DFT results

Calculations on HfNb2Au9 in No. 164 (on the lattice of Nb2VAu9) with r2SCAN meta-GGA (remark: doubtful: two programs disagree under PBEsol) yield an average nearest-neighbor distance ⟨dNN⟩ of 2.915 Å.
Calculations on Ga3AlN4 in R-3m (on the lattice of Sc3AlN4) with DFT (PBEsol) yield an average nearest-neighbor distance ⟨dNN⟩ of 2.176 Å and an average of the 6 shortest interatomic distances from the Ga site of 2.199 Å.
Calculations on CdSc2S4 in No. 111 (on the lattice of CdAl2S4) with r2SCAN meta-GGA yield an average nearest-neighbor distance ⟨dNN⟩ of 2.409 Å and an average of the 4 shortest interatomic distances from the Sc site of 2.398 Å.
With r2SCAN+D3(BJ), we obtain for ordered Zr0.5Ti0.5Te2 in No. 10 (+3.6% shear strain between [010] and [100]) an average nearest-neighbor distance ⟨dNN⟩ of 2.801 Å, a min. Ti–1NN distance of 2.780 Å and a longest Ti bond length in the first coordination shell of 2.798 Å.